With r2SCAN, against HSE06's band edges, we obtain for nitrogen substituting for oxygen in KDyO2 (space group R-3m) (remark: 4f levels left out) a donor level below the CBM of 4.12 eV, a depth of the impurity acceptor level above the top of the valence band of 2.42 eV and an energy separation between the deepest defect level and the nearest band edge of 2.42 eV.
Calculations on hydrogen at an interstitial site in ordered Hf0.5Ti0.5O2 (space group Pca21) with r2SCAN, against HSE06's band edges yield a donor level below the CBM of 0.70 eV, an energy separation between the deepest defect level and the nearest band edge of 0.70 eV, an acceptor transition level relative to the valence band maximum of 4.23 eV and a formation energy of H_i⁺ at the VBM relative to H2 gas of -2.14 eV.
Calculations on copper at an interstitial site in pure-silica zeolite A (SiO2) with r2SCAN, against HSE06's band edges yield a donor level below the CBM of 5.73 eV, an energy separation between the deepest defect level and the nearest band edge of 1.64 eV and an acceptor transition level relative to the valence band maximum of 6.76 eV.
Calculations on Ca on Dy's site in Dy9Y6H4O15F11 (space group Cm) with r2SCAN, against HSE06's band edges (remark: 4f levels left out) yield a donor level below the CBM of 3.25 eV, an acceptor transition level relative to the valence band maximum of 2.35 eV and an energy separation between the deepest defect level and the nearest band edge of 2.35 eV.
With r2SCAN, against HSE06's band edges, we obtain for hydrogen at an interstitial site in BeSiB2As4 (space group I-4) a donor level below the CBM of 0.74 eV, an acceptor transition level relative to the valence band maximum of 0.71 eV, an energy separation between the deepest defect level and the nearest band edge of 0.71 eV and a formation energy of interstitial H⁺ with the Fermi level at the valence band maximum of 1.72 eV.
Calculations on hydrogen at an interstitial site in Zn2SbI (space group I-42d) with r2SCAN+rVV10, against HSE06's band edges yield a donor level below the CBM of 1.12 eV, an acceptor transition level relative to the valence band maximum of 0.95 eV, an energy separation between the deepest defect level and the nearest band edge of 0.95 eV and a formation energy of interstitial H⁺ with the Fermi level at the valence band maximum of 0.70 eV.
With r2SCAN, against HSE06's band edges, we obtain for fluorine at an interstitial site in bismuth tungstate (space group Aea2) a donor level below the CBM of 1.97 eV, an energy separation between the deepest defect level and the nearest band edge of 1.33 eV and an acceptor transition level relative to the valence band maximum of 1.33 eV.
With r2SCAN, against HSE06's band edges, we obtain for copper substituting for gallium in Zn2GaPN4 (space group I-4) a donor level below the CBM of 3.08 eV, a depth of the deepest Cu level of 1.55 eV and an acceptor transition level relative to the valence band maximum of 1.55 eV.
With r2SCAN, against HSE06's band edges, we obtain for sodium at an interstitial site in erbium oxyfluoride (space group Pnma) (remark: 4f levels left out) a donor level below the CBM of 1.23 eV and an energy separation between the deepest defect level and the nearest band edge of 1.23 eV.
With r2SCAN, against HSE06's band edges, we obtain for N on O's site in Be2GeO4 (space group P-1) a donor level below the CBM of 5.24 eV, an acceptor transition level relative to the valence band maximum of 2.24 eV and a depth of the deepest N level of 2.24 eV.
With r2SCAN+rVV10, against HSE06's band edges, we obtain for hydrogen at an interstitial site in CdZn2BeTe4 (space group Pmn21) a donor level below the CBM of 1.69 eV, an acceptor transition level relative to the valence band maximum of 0.85 eV, an energy separation between the deepest defect level and the nearest band edge of 0.85 eV and a formation energy of interstitial H⁺ with the Fermi level at the valence band maximum of 1.26 eV.
Calculations on gold at an interstitial site in ordered ZnGa0.75Al1.25O4 (space group R32) with a hydrogen-like model (on r2SCAN's band mass) (remark: a hydrogen-like estimate) yield a donor level below the CBM of 0.05 eV.
Calculations on copper at an interstitial site in X2-scandium oxyorthosilicate (space group C2/c) with r2SCAN, against HSE06's band edges yield a donor level below the CBM of 1.27 eV, an acceptor transition level relative to the valence band maximum of 5.16 eV and an energy separation between the deepest defect level and the nearest band edge of 1.97 eV.
Calculations on beryllium substituting for bismuth in scheelite-type bismuth arsenate with r2SCAN, against HSE06's band edges yield a donor level below the CBM of 3.72 eV, a Be acceptor level above the valence band maximum of 0.66 eV and an energy separation between the deepest defect level and the nearest band edge of 0.66 eV.
With r2SCAN+rVV10, against HSE06's band edges, we obtain for hydrogen at an interstitial site in gallium monochloride (space group Cmcm) a donor level below the CBM of 0.55 eV, an acceptor transition level relative to the valence band maximum of 1.16 eV, an energy separation between the deepest defect level and the nearest band edge of 0.55 eV and a formation energy of interstitial H⁺ with the Fermi level at the valence band maximum of 0.06 eV.
Calculations on interstitial H in Al2SbAs (space group P-4m2) with r2SCAN+rVV10, against HSE06's band edges yield a donor level below the CBM of 1.17 eV, an acceptor transition level relative to the valence band maximum of 0.51 eV, an energy separation between the deepest defect level and the nearest band edge of 0.51 eV and a formation energy of interstitial H⁺ with the Fermi level at the valence band maximum of 1.37 eV.
Calculations on chlorine at an interstitial site in ordered Ga0.5Al1.5O3 (space group R3) with r2SCAN, against HSE06's band edges yield a donor level below the CBM of 3.40 eV, an acceptor transition level relative to the valence band maximum of 3.43 eV and an energy separation between the deepest defect level and the nearest band edge of 3.40 eV.
Calculations on copper substituting for zinc in Zn2AlVN4 (space group Pc) with r2SCAN, against HSE06's band edges yield a donor level below the CBM of 2.78 eV, an acceptor transition level relative to the valence band maximum of 1.56 eV, an energy separation between the deepest defect level and the nearest band edge of 1.56 eV, a defect-related photoluminescence (PL) peak energy of 1.62 eV and a classical capture barrier of 2.47 eV.
With r2SCAN, against HSE06's band edges, we obtain for interstitial F in Be3Si3B2N8 (space group Pc) a donor level below the CBM of 4.30 eV, an acceptor transition level relative to the valence band maximum of 2.76 eV and an energy separation between the deepest defect level and the nearest band edge of 2.76 eV.
With r2SCAN, against HSE06's band edges, we obtain for nitrogen substituting for oxygen in olivine-type calcium orthogermanate a donor level below the CBM of 4.15 eV, an acceptor transition level relative to the valence band maximum of 2.81 eV and a depth of the deepest N level of 2.65 eV.
Calculations on germanium substituting for arsenic in Cs3Ta2As4O12Cl (space group P21/m) with r2SCAN, against HSE06's band edges yield a donor level below the CBM of 2.15 eV, an acceptor transition level relative to the valence band maximum of 2.28 eV and an energy separation between the deepest defect level and the nearest band edge of 2.15 eV.
Calculations on interstitial H in Cs2PdI4 (space group P4/mmm) with r2SCAN+rVV10, against HSE06's band edges yield a donor level below the CBM of 0.82 eV, an acceptor transition level relative to the valence band maximum of 1.87 eV, an energy separation between the deepest defect level and the nearest band edge of 0.82 eV and a formation energy of interstitial H⁺ with the Fermi level at the valence band maximum of 0.61 eV.
With r2SCAN, against HSE06's band edges, we obtain for interstitial H in Cu2ZnSiSe4 (space group Pmn21) a donor level below the CBM of 1.00 eV, an acceptor transition level relative to the valence band maximum of 0.67 eV, an energy separation between the deepest defect level and the nearest band edge of 0.67 eV and a formation energy of interstitial H⁺ with the Fermi level at the valence band maximum of 1.26 eV.
With r2SCAN, against HSE06's band edges, we obtain for a silicon antisite on the phosphorus site in chalcopyrite magnesium silicon phosphide a donor level below the CBM of 1.53 eV, an acceptor transition level relative to the valence band maximum of 1.25 eV and an energy separation between the deepest defect level and the nearest band edge of 0.75 eV.
Calculations on hydrogen at an interstitial site in AgAu2NbTe4 (space group P-42m) with r2SCAN+rVV10, against HSE06's band edges yield a donor level below the CBM of 1.10 eV, an acceptor transition level relative to the valence band maximum of 0.37 eV, an energy separation between the deepest defect level and the nearest band edge of 0.37 eV and a formation energy of interstitial H⁺ with the Fermi level at the valence band maximum of 1.49 eV.
Calculations on phosphorus substituting for sulfur in ordered MgTe0.5S0.5 (space group I-42d) with r2SCAN, against HSE06's band edges yield a donor level below the CBM of 2.72 eV, an acceptor transition level relative to the valence band maximum of 1.09 eV and an energy separation between the deepest defect level and the nearest band edge of 1.09 eV.
Calculations on boron substituting for silicon in orthorhombic beryllium silicon nitride with r2SCAN, against HSE06's band edges yield a donor level below the CBM of 5.33 eV, a B acceptor level above the valence band maximum of 1.17 eV and an energy separation between the deepest defect level and the nearest band edge of 1.17 eV.
Calculations on nitrogen substituting for oxygen in dibarium trisilicate (space group P21) with r2SCAN, against HSE06's band edges yield a donor level below the CBM of 6.22 eV, an energy separation between the deepest defect level and the nearest band edge of 2.16 eV and a depth of the impurity acceptor level above the top of the valence band of 2.16 eV.
With r2SCAN, against HSE06's band edges, we obtain for interstitial H in BaLuCuSe3 (space group Cmcm) a donor level below the CBM of 0.59 eV, an acceptor transition level relative to the valence band maximum of 1.19 eV and an energy separation between the deepest defect level and the nearest band edge of 0.59 eV.
With r2SCAN+rVV10, against HSE06's band edges, we obtain for phosphorus substituting for sulfur in ScAlSeS2 (space group Cmc21) (remark: relaxed again to a b axis 8% shorter than its try's) a donor level below the CBM of 2.14 eV, an acceptor transition level relative to the valence band maximum of 1.13 eV, an energy separation between the deepest defect level and the nearest band edge of 1.13 eV, an acceptor-related emission peak energy of 0.84 eV and a classical capture barrier of 0.29 eV.
Calculations on copper at an interstitial site in Sr3Al2O5F2 (space group I4/mmm) with r2SCAN, against HSE06's band edges yield a donor level below the CBM of 2.87 eV, an acceptor transition level relative to the valence band maximum of 2.10 eV and an energy separation between the deepest defect level and the nearest band edge of 2.10 eV.
With r2SCAN, against HSE06's band edges, we obtain for hydrogen at an interstitial site in B2AsP (space group Pna21) a donor level below the CBM of 1.25 eV, an acceptor transition level relative to the valence band maximum of 0.62 eV, an energy separation between the deepest defect level and the nearest band edge of 0.62 eV and a formation energy of interstitial H⁺ with the Fermi level at the valence band maximum of 2.58 eV.